Computed values

| Formula | Symmetry | System | Theory | Remark | Result |
|---|---|---|---|---|---|
| germanium(II) oxide (GeO) | Pca21 | Ge vacancy, Δμ at the growth limit of lowest defect ΔH_f | r2SCAN+rVV10 with HSE06 band edges | further charges may be stable | defect formation energy at mid-gap 0.70 eV |
| titanium arsenide Ti3As | P42/n | (110)-oriented surface, top layer Ti, then Ti, TiAs, As, Ti and 2 Ti | r2SCAN | - | change in distance of the outermost Ti atoms from the slab midplane on relaxation -0.29 Å |
| ZnSiAsP | I212121 | substitutional Al impurity at the Si site | r2SCAN with HSE06 band edges | - | ε(0/-) − E_v 0.04 eV; E_c − ε(0/-) 1.78 eV |
| strontium iron boride SrFeB | P4/nmm | - | r2SCAN+rVV10 | - | formation enthalpy -0.08 eV atom⁻¹ |
| manganese titanium sulfide MnTiS4 | P2/m | - | r2SCAN+rVV10 | - | exfoliation energy 18.7 meV/Å^2; E_exfoliation 61 meV atom⁻¹; exfoliation energy relative to a lower-energy bulk stacking 20.5 meV/Å^2; depth of the monolayer valence band maximum below the vacuum level 5.93 eV |
| SrMoSiO5(110) | C2/c | top layer Sr, then O, from the bulk band edges | r2SCAN+U | - | CBM depth below vacuum 0.87 eV |
| Sm2Ti2O5S2 | I4/mmm | S on O's site, site 2a at 0 0 0, in the growth that favours it most | r2SCAN with HSE06 band edges | - | defect formation energy at mid-gap 1.34 eV |
| Sr2Ca2P2O | I4/mmm | (001) surface, ending in Sr over P | r2SCAN | - | E_surf 0.54 J m⁻² |
| monoclinic ZrO2 | P21/c | C on O's site next to N on O's site | HSE06 | a level of C_O–N_O may be missing | pairing energy (energy released on pairing) for C_{O}^3+ + N_{O}^- → (C_{O}-N_{O})^2+ 2.60 eV; pairing energy (energy released on pairing) for C_{O}^2+ + N_{O}^- → (C_{O}-N_{O})^+ 2.43 eV; pairing energy (energy released on pairing) for C_{O}^2- + N_{O}^- → (C_{O}-N_{O})^3- -0.40 eV |
| ScNbO4 | Pnc2 | Sc vacancy, in the growth that favours it most | r2SCAN with HSE06 band edges | - | E_f(q = +2, E_F = E_VBM) 2.73 eV; E_f(q = +1, E_F = E_VBM) 4.11 eV; E_f(q = 0, E_F = E_VBM) 5.26 eV; E_f(q = -3, E_F = E_VBM) 10.37 eV |
| zinc blende boron nitride | - | S–C defect pair (S_{N}–C_{B}) | r2SCAN | C_B–S_N(0) can rearrange into a lower defect; C_B–S_N can rearrange into a lower defect | pairing energy (energy released on pairing) for C_{B}^- + S_{N}^+ → (C_{B}-S_{N})^0 1.56 eV |
| IGZO (InGaZnO4) | P2/m | vacancy–Al defect pair (V_{In}–Al_{Zn}), alloy in an ordered configuration | r2SCAN | Al_Zn–v_In can rearrange into a lower defect | pairing energy (energy released on pairing) for Al_{Zn}^+ + V_{In}^2- → (Al_{Zn}-V_{In})^- 0.70 eV; pairing energy (energy released on pairing) for Al_{Zn}^+ + V_{In}^3- → (Al_{Zn}-V_{In})^2- 0.95 eV |
| β-AgCuPO4(102) | - | top layer AgO, then half a plane of O, half a plane of O, P, Cu, PO and 2 O | r2SCAN | - | E_surf 0.60 J m⁻² |
| Zr2N2Se | P63/mmc | substitutional Fe impurity at the Zr site | HSE06 | further charges may be stable | ε(-/2-) − E_v 1.15 eV; E_c − ε(-/2-) 0.00 eV |
| silver copper nickel fluoride AgCuNi2F8 | Cmmm | (001)-oriented surface, top layer half a plane of AgF2, then Ni | r2SCAN | - | magnetization integrated within the sphere around each topmost Ag atom 0.13 μB; magnetization integrated within the sphere around each topmost Ni atom 1.54 μB; magnetization integrated within the sphere around each topmost Cu atom 0.93 μB |
| L12 FeNi3 | Pm-3m | dilute Bi solute | r2SCAN | it replaces Fe; with a chemical potential of -0.51 eV for the replaced atom | solution energy relative to the elemental solute 1.67 eV |